Simulation summary

* HfSi<sub>7</sub>C<sub>8</sub> (No. 156): HSE06@PBE theoretical lowest direct bandgap 2.087 eV